| crystal | case | method | remark | thermochemical threshold E_th(0 K) [eV] |
|---|---|---|---|---|
| pyridine-loss channel leading to WCl₅⁻ in gas-phase DEA to WCl₅·py | py: pyridine | ωB97M-V//ωB97X-D3(BJ) | not checked against measurements | -2.27 |
| gas-phase dissociative ionization e⁻ + Ti(NMe2)(OH)3 → Ti(OH)3 + NMe2⁺ (rearranged) + 2 e⁻ | - | r2SCAN-D4//ωB97X-D3(BJ) | not checked against measurements | 9.08 |
| the gas-phase dissociative ionization e⁻ + PCl2(OtBu) → PCl(OtBu)⁺ + Cl + 2 e⁻ | - | CCSD(T)//ωB97X-D3(BJ) | not checked against measurements | 10.50 |
| gas-phase dissociative electron attachment e⁻ + Y(NH2)(OEt)2 → Y(NH2)(OEt)⁻ + OEt | - | PBE0-D3(BJ)//ωB97X-D3(BJ) | not checked against measurements; a structure keeps a stray imaginary mode | 3.87 |
| gas-phase ion-pair formation e⁻ + AsMe2(OtBu) → AsMe(OtBu)⁺ + CH3⁻ + e⁻ | - | B2GP-PLYP-D3(BJ)//ωB97X-D3(BJ) | not checked against measurements | 9.61 |
| gas-phase dissociative ionization e⁻ + Sc(NH2)(NEtMe)2 → Sc(NEtMe)2 + NH2⁺ + 2 e⁻ | - | ωB97M-V//ωB97X-D3(BJ) | not checked against measurements | 15.49 |
| the gas-phase ion-pair formation e⁻ + WO2Et2 → WO2Et⁻ (rearranged) + C2H5⁺ + e⁻ | - | CCSD(T)//ωB97X-D3(BJ) | not checked against measurements | 8.23 |
| gas-phase dissociative electron attachment e⁻ + Y(iPr-fmd)3 → Y(iPr-fmd)2⁻ + iPr-fmd | iPr-fmd: N,N'-diisopropylformamidinato | r2SCAN-D4//ωB97X-D3(BJ) | not checked against measurements; a ground state's spin is unsure | 5.22 |
| gas-phase ion-pair formation e⁻ + Pt(MeCp)Me2(NH2) → Pt(MeCp)Me(NH2)⁺ + CH3⁻ + e⁻ | - | r2SCAN-D4//ωB97X-D3(BJ) | not checked against measurements | 7.96 |
| gas-phase dissociative electron attachment e⁻ + Sn(hmds)(OH) → Sn(hmds) + OH⁻ | hmds: bis(trimethylsilyl)amido | B2GP-PLYP-D3(BJ)//ωB97X-D3(BJ) | not checked against measurements | 2.26 |
| gas-phase dissociative ionization e⁻ + YCl3(NMe3) → YCl3⁺ + NMe3 + 2 e⁻ | - | B2GP-PLYP-D3(BJ)//ωB97X-D3(BJ) | not checked against measurements | 12.48 |
| gas-phase dissociative electron attachment e⁻ + CrCp(NH2) → CrCp⁻ + NH2 | - | r2SCAN-D4//ωB97X-D3(BJ) | not checked against measurements | 2.62 |
| the gas-phase dissociative electron attachment e⁻ + SePhCl → SePh⁻ + Cl | - | CCSD(T)//ωB97X-D3(BJ) | not checked against measurements | 0.21 |
| gas-phase dissociative electron attachment e⁻ + Ti(OMe)4 → Ti(OMe)3⁻ + OCH3 | - | CCSD(T)//ωB97X-D3(BJ) | not checked against measurements | 4.04 |
| polar dissociation of an isolated Cr(CO)₄(NH₃) molecule to Cr(CO)₃(NH₃)⁻ and CO⁺ by electron impact | - | ωB97M-V//ωB97X-D3(BJ) | not checked against measurements; the double hybrid and the other functionals disagree | 15.14 |
| the gas-phase dissociative ionization e⁻ + Si(OMe)2(OiPr) → Si(OMe)(OiPr)⁺ + OCH3 + 2 e⁻ | - | CCSD(T)//ωB97X-D3(BJ) | not checked against measurements | 11.25 |
| the gas-phase dissociative ionization e⁻ + W(CO)4(py) → W(CO)3(py)⁺ + CO + 2 e⁻ | py: pyridine | PBE0-D3(BJ)//ωB97X-D3(BJ) | not checked against measurements | 8.81 |
| the gas-phase dissociative electron attachment e⁻ + Nb(O)HEt2 → Nb(O)HEt⁻ (rearranged) + C2H5 | - | ωB97M-V//ωB97X-D3(BJ) | not checked against measurements | 1.76 |
| the gas-phase dissociative ionization e⁻ + ZrCl4(CO) → ZrCl4⁺ + CO + 2 e⁻ | - | CCSD(T)//ωB97X-D3(BJ) | not checked against measurements | 11.62 |
| gas-phase dissociative electron attachment e⁻ + GeMe3(NSi2H6) → GeMe3⁻ + NSi2H6 | - | CCSD(T)//ωB97X-D3(BJ) | not checked against measurements | 3.06 |
| gas-phase dissociative electron attachment e⁻ + NbCl4(OiPr) → NbCl4 + OiPr⁻ | - | PBE0-D3(BJ)//ωB97X-D3(BJ) | not checked against measurements | 1.65 |
| gas-phase dissociative ionization e⁻ + ScH(OiPr)2 → ScH(OiPr)⁺ + OiPr + 2 e⁻ | - | r2SCAN-D4//ωB97X-D3(BJ) | not checked against measurements | 10.82 |
| gas-phase dissociative electron attachment e⁻ + Cu(nacnac)(CNMe) → Cu(nacnac) + CNMe⁻ (as loosely held pieces) | CNMe: methyl isocyanide, nacnac: N,N'-dimethyl-2,4-pentanediiminato | B2GP-PLYP-D3(BJ)//ωB97X-D3(BJ) | not checked against measurements | 1.79 |
| gas-phase dissociative electron attachment e⁻ + GeMe2(NMe2) → GeMe2⁻ + NMe2 | - | CCSD(T)//ωB97X-D3(BJ) | not checked against measurements | 1.55 |
| gas-phase dissociative ionization e⁻ + Pt(MeCp)Me2(NH2) → PtMe2(NH2)⁺ + MeCp + 2 e⁻ | - | ωB97M-V//ωB97X-D3(BJ) | not checked against measurements | 9.94 |
| the gas-phase dissociative ionization e⁻ + AlMe2(CH2tBu) → AlMe2 + CH2tBu⁺ (rearranged) + 2 e⁻ | - | CCSD(T)//ωB97X-D3(BJ) | not checked against measurements | 10.02 |
| the gas-phase dissociative ionization e⁻ + Si(OMe)3(dmae) → Si(OMe)3⁺ + dmae + 2 e⁻ | dmae: 2-dimethylaminoethoxo | ωB97M-V//ωB97X-D3(BJ) | not checked against measurements | 11.36 |
| the gas-phase dissociative electron attachment e⁻ + TeCl(OSiMe3) → Te(OSiMe3) + Cl⁻ | - | CCSD(T)//ωB97X-D3(BJ) | not checked against measurements | -0.84 |
| gas-phase dissociative ionization e⁻ + Te(NEtMe)2 → Te(NEtMe) + NEtMe⁺ (rearranged) + 2 e⁻ | - | B2GP-PLYP-D3(BJ)//ωB97X-D3(BJ) | not checked against measurements | 6.90 |
| the gas-phase ion-pair formation e⁻ + NbF5(SMe2) → NbF5⁻ + Me2S⁺ + e⁻ | - | ωB97M-V//ωB97X-D3(BJ) | not checked against measurements | 7.51 |
| gas-phase dissociative electron attachment e⁻ + Mg(NHMe)(NEtMe) → Mg(NEtMe) + NHMe⁻ | - | PBE0-D3(BJ)//ωB97X-D3(BJ) | not checked against measurements | 2.70 |
| the gas-phase dissociative ionization e⁻ + Ni(MeCp)(OH) → Ni(OH) + MeCp⁺ + 2 e⁻ | - | CCSD(T)//ωB97X-D3(BJ) | not checked against measurements; spin-contaminated; a ground state's spin is unsure | 11.98 |